{"compound": "CaP4", "space_group": "P2_1/c, monoclinic", "method": "hybrid DFT (HSE06)", "a [Å]": 5.735, "b [Å]": 5.232, "length of lattice vector c [Å]": 7.790}
{"compound": "CoV2BaO8", "space_group": "P-3, trigonal", "method": "DFT (r2SCAN)", "a [Å]": 5.369, "length of lattice vector c [Å]": 7.118, "mass per unit volume [g/cm³]": 3.982, "mean nearest-neighbour distance [Å]": 1.810, "closest atom–atom distance [Å]": 1.655}